First-principles data

## LaSnSe (#139)
r2SCAN+rVV10 results
imaginary part of the dielectric constant due to interband transitions at 0.5 eV: 5.2
imaginary part of the dielectric constant due to interband transitions at 0.75 eV: 7.4
imaginary part of the dielectric constant due to interband transitions at 1 eV: 6.3
imaginary part of the dielectric constant due to interband transitions at 1.25 eV: 14
imaginary part of the dielectric constant due to interband transitions at 1.5 eV: 5.3
imaginary part of the dielectric constant due to interband transitions at 2 eV: 4.2

## CaMgCu (#14)
DFT (r2SCAN) results
hyperbolic bandwidth: 0.00 eV
interband ε2 averaged over 800–2500 nm: 42

## RbPuO(AsO4) (#15)
DFT (r2SCAN) results
computed Eg (direct): 0.93 eV
computed fundamental gap including spin–orbit effects: 0.78 eV

## double perovskite LiLa2TaO6
DFT (r2SCAN) results
B0: 103 GPa

## C16H18ClNO (#2)
r2SCAN+rVV10 results
computed Eg: 3.0 eV

## Sc6In2O (Fm-3m)
DFT (r2SCAN) results
wavelength of the dip in reflectivity: 460 nm
minimum reflectance of the dip: 40 %

## AlMoSbO6 (#163)
DFT (r2SCAN) results
shear elastic modulus: 109 GPa
E-modulus: 282 GPa
Poisson ratio: 0.29
calculated density: 5.97 g/cm3
inverse volume compressibility: 226 GPa
universal elastic anisotropy (AU): 0.15

## K2PdBr4Cl2 (#12)
r2SCAN+rVV10 results
dNN(Pd–Cl): 2.33 Å
dNN(Pd–Br): 2.48 Å
dNN(K–Cl): 3.18 Å

## Ba3LaZnWReO12 (#160)
r2SCAN + SOC results
VB spin splitting: 0.00 meV
spin splitting of the conduction band: 4 meV
spin-splitting parameter α of the conduction band: 0.07 eV Å

## Ag2HgSiSeS3 (#8)
DFT (r2SCAN) results
ΔE(VB1–VB2): 0.43 eV

## LiPdPb (P63/mmc)
DFT (r2SCAN) results
ηQ(Pb): 0.00

## HfAgIn (#59)
DFT (r2SCAN) results
formation energy from the elements: -0.1 eV per atom

## Sc4MgPdZn2 (R-3m)
DFT (r2SCAN) results
worst-axis resistivity scaling figure of merit ρ0 × λ: 17.0 ×10⁻¹⁶ Ω m²

## C9H6FNO3S (#2)
r2SCAN+rVV10 results
CBM effective mass: 5.10 m_0

## CdSiO3 (P21/c)
r2SCAN + SOC results
VB spin splitting: 0.00 meV
valence-band linear Rashba/Dresselhaus spin-splitting coefficient: 0.00 eV Å
spin splitting of the conduction band: 0.00 meV
spin-splitting parameter α of the conduction band: 0.00 eV Å

## Ba3La2(CO3)5F2 (#12)
DFT (r2SCAN) results
dNN(C–O): 1.28 Å
dNN(La–F): 2.39 Å
dNN(Ba–O): 2.68 Å